Calculated properties

- monoclinic ZrO2 (P21/c), Ir on Zr's site, net spin 4 μB at charge +3 and 3 μB at charge +2: r2SCAN (remark: the spin is unsure; one charge would lose its carrier to a band; the host also self-traps holes; from an extrapolated curve; such barriers missed their lab check, and real ones can be far lower) classical barrier for hole capture at charge state +2 (configuration-coordinate diagram) 0.40 eV, hole capture barrier from Marcus theory (initial charge state +2) 0.40 eV
- monoclinic hafnium(IV) oxide, carbon substitutional on oxygen neighboring a tin substitutional on hafnium, O sublattice position coordinated by 4 Hf atoms, mean separation 2.20 Å, total spin magnetization 1 μB (charge state -1), 0 μB (charge state -2): HISS (remark: one charge is never the lowest (negative U); such barriers missed their lab check, and real ones can be far lower) classical electron trapping barrier from configuration-coordinate potential energy curves, defect charge -1 before capture 0.80 eV, Marcus barrier height for electron trapping at the defect with charge -1 0.78 eV